Calculated properties

Cu2O(100) with 5.6 bridging OH per nm² (a model of copper's native oxide), reaction Mo(C6H6)2 → Mo(C6H6)* + C6H6, 1.43 nm² cell, gas at 10 Pa by transition-state theory on r2SCAN+rVV10 (remark: this method missed its lab check on sticking probabilities; a higher saddle may lie on the way; a lower path may exist; an unconfirmed saddle; its electronic state is in doubt; with estimated vibrations) → Arrhenius activation energy for reaction from the adsorbed state (250 °C) 1.67 eV, log10 A (s⁻¹), reaction from the adsorbed state, 250 °C 13.6, log10 of the rate constant from the adsorbed state in s⁻¹ at 250 °C -2.6
O-covered TiN(111) (1 ML O in the sites the next N layer would occupy), 1/3 of the O carrying H, reaction OH* + aniline → NHPh* + H2O, 0.93 nm² cell, gas at 10 Pa by transition-state theory on optB88-vdW//r2SCAN+rVV10 (remark: r2SCAN+rVV10 missed its lab check on sticking probabilities) → Arrhenius activation energy for reaction from the adsorbed state (250 °C) 3.39 eV, log10 of the rate constant from the adsorbed state in s⁻¹ at 250 °C -20.4, log10 of the back-reaction rate constant in s⁻¹ at 250 °C -6.2, log10 of the reactive uptake coefficient at 250 °C -28.7
bare Mo(110), reaction Mo(C6H6)2 → C12H11Mo* + H* (by C-H scission), 1.12 nm² cell, gas at 10 Pa by transition-state theory on rev-vdW-DF2//r2SCAN+rVV10 (remark: this method missed its lab check on sticking probabilities; crowded by its periodic images; the adsorbed molecule has a nearly broken bond) → Arrhenius activation energy for reaction from the adsorbed state (250 °C) 1.01 eV, log10 of the rate constant from the adsorbed state in s⁻¹ at 250 °C 3.5
amorphous HfO$_{2}$ with 6.7×10¹⁴ OH/cm², reaction O-H* + SiMe(NMe2)3 → O-SiMe(NMe2)2* + HNMe2 (SiMe(NMe2)3 = tris(dimethylamino)(methyl)silane), 1.19 nm² cell, gas at 10 Pa by transition-state theory on ωB97M-V//r2SCAN+rVV10 (remark: r2SCAN+rVV10 missed its lab check on sticking probabilities; one patch of a glass that a learned potential made) → Arrhenius activation energy for reaction from the adsorbed state (250 °C) 1.08 eV, log10 of the rate constant from the adsorbed state in s⁻¹ at 250 °C 1.1, log10 of the back-reaction rate constant in s⁻¹ at 250 °C -3.9, log10 of the reactive uptake coefficient at 250 °C -7.8
amorphous Si3N4 with 4.3 NH2 and 4.3 NH per nm², reaction [CH3O3S]* + Ru(tmm)(CO)3 → [CH3O3S]Ru(tmm)(CO)2* + CO (Ru(tmm)(CO)3 = tricarbonyl(trimethylenemethane)ruthenium) at a full inhibitor layer of methanesulfonic acid (bound by MeSO3H + NH2* → CH3SO3* + NH3; 3.4 per nm²), less one molecule per cell,, 1.16 nm² cell, gas at 10 Pa by transition-state theory on rev-vdW-DF2//r2SCAN+rVV10 (remark: not checked against measurements; an unconfirmed saddle; its edge-sharing tetrahedra may be unusually reactive; one patch of a glass that a learned potential made; the slab has a lower form; with estimated vibrations) → Arrhenius activation energy for reaction from the adsorbed state (250 °C) 1.88 eV, log10 of the rate constant from the adsorbed state in s⁻¹ at 250 °C -4.6, log10 of the back-reaction rate constant in s⁻¹ at 250 °C 8.4, log10 of the reactive uptake coefficient at 250 °C -17.7
clean Co(0001), reaction Ru(C6H6)(chd) → C12H13Ru* + H* (by C-H scission; Ru(C6H6)(chd) = (benzene)(1,3-cyclohexadiene)ruthenium), 0.84 nm² cell, gas at 10 Pa by transition-state theory on rev-vdW-DF2//r2SCAN+rVV10 (remark: this method missed its lab check on sticking probabilities; a higher saddle may lie on the way; crowded by its periodic images; the adsorbed molecule has a nearly broken bond) → Arrhenius activation energy for reaction from the adsorbed state (250 °C) 1.01 eV, log10 of the rate constant from the adsorbed state in s⁻¹ at 250 °C 3.1
methylated a-SiO$_{2}$ (SiOCH model) with 2.8 Si-CH$_{3}$ and 1.4 OH per nm², reaction O-H* + Hf(MeCp)2Me(OMe) → O-Hf(MeCp)2Me* + MeOH (Hf(MeCp)2Me(OMe) = methoxo(methyl)bis(methylcyclopentadienyl)hafnium), 1.45 nm² cell, gas at 10 Pa by transition-state theory on optB88-vdW//r2SCAN+rVV10 (remark: r2SCAN+rVV10 missed its lab check on sticking probabilities; one patch of a glass that a learned potential made; the slab may have a lower form) → Arrhenius activation energy for reaction from the adsorbed state (250 °C) 0.48 eV, log10 of the rate constant from the adsorbed state in s⁻¹ at 250 °C 7.4, log10 of the back-reaction rate constant in s⁻¹ at 250 °C 11.7, log10 of the reactive uptake coefficient at 250 °C -1.2
clean Ru(0001), reaction Ru(PhEt)(Et-chd) → Ru(PhEt)* + Et-chd* (Ru(PhEt)(Et-chd) = (1-ethyl-1,4-cyclohexadiene)(ethylbenzene)ruthenium) at a full inhibitor layer of aniline (bound by aniline → C6H6N* + ½ H2; 1.9 per nm²), less one molecule per cell,, 1.57 nm² cell, gas at 10 Pa by transition-state theory on optB88-vdW//r2SCAN+rVV10 (remark: not checked against measurements; from a constrained structure, not a true saddle; with estimated vibrations) → Arrhenius activation energy for reaction from the adsorbed state (250 °C) 2.00 eV, log10 of the rate constant from the adsorbed state in s⁻¹ at 250 °C -6.2, log10 of the back-reaction rate constant in s⁻¹ at 250 °C -5.6, log₁₀ of the forward reaction rate per surface site (s⁻¹) at 250 °C, back reaction ignored -6.2
clean W(110), reaction Si(OH)(OtBu)3 → C12H27O4Si* + H* (by C-H scission; Si(OH)(OtBu)3 = tris(tert-butoxy)(hydroxy)silane), 1.13 nm² cell, gas at 10 Pa by transition-state theory on r2SCAN+rVV10 (remark: this method missed its lab check on sticking probabilities; crowded by its periodic images; the adsorbed molecule has a nearly broken bond; with estimated vibrations) → Arrhenius activation energy for reaction from the adsorbed state (250 °C) 0.43 eV, log10 A (s⁻¹), reaction from the adsorbed state, 250 °C 12.8, log10 of the rate constant from the adsorbed state in s⁻¹ at 250 °C 8.6
amorphous Al2O3 with 7.2 OH per nm², reaction [C4H9O3P]H* + Ru(EtCp)2 → [C4H9O3P]Ru(EtCp)* + EtCpH (Ru(EtCp)2 = bis(ethylcyclopentadienyl)ruthenium) at a full inhibitor layer of butylphosphonic acid (bound by BuPO3H2 + OH* → PC4H10O3* + H2O; 5.4 per nm²), 1.11 nm² cell, gas at 10 Pa by transition-state theory on HSE06-D3(BJ)//r2SCAN+rVV10 (remark: not checked against measurements; an unconfirmed saddle; one patch of a glass that a learned potential made; the reference layer relaxed to a lower form; the slab has a lower form; with estimated vibrations) → Arrhenius activation energy for reaction from the adsorbed state (250 °C) 4.01 eV, log10 of the rate constant from the adsorbed state in s⁻¹ at 250 °C -26.7, log10 of the back-reaction rate constant in s⁻¹ at 250 °C 7.9, log10 of the reactive uptake coefficient at 250 °C -39.0
amorphous WO$_{3}$ with an OH density of 4.1 nm⁻², as a model of native W oxide, reaction O-H* + MoF6 → O-MoF5* + HF, 1.46 nm² cell, gas at 10 Pa by transition-state theory on optB88-vdW//r2SCAN+rVV10 (remark: r2SCAN+rVV10 missed its lab check on sticking probabilities; an upper limit; one patch of a glass that a learned potential made; with estimated vibrations) → Arrhenius activation energy for reaction from the adsorbed state (250 °C) 0.87 eV, log10 of the rate constant from the adsorbed state in s⁻¹ at 250 °C 2.4, log10 of the reactive uptake coefficient at 250 °C -8.4
amorphous Si2N2O with 1.7 NH2, 3.4 OH and 3.4 NH per nm², reaction O-H* + B2H6 → O-BH2* + BH3* + H2 (with further changes of bonds), 1.18 nm² cell, gas at 10 Pa by transition-state theory on HSE06-D3(BJ)//r2SCAN+rVV10 (remark: r2SCAN+rVV10 missed its lab check on sticking probabilities; a lower path may exist; its edge-sharing tetrahedra may be unusually reactive; one patch of a glass that a learned potential made; other bonds change too; the slab has a lower form) → Arrhenius activation energy for reaction from the adsorbed state (250 °C) 0.81 eV, log10 of the rate constant from the adsorbed state in s⁻¹ at 250 °C 3.6, log10 of the back-reaction rate constant in s⁻¹ at 250 °C 5.2, log10 of the reactive uptake coefficient at 250 °C -8.3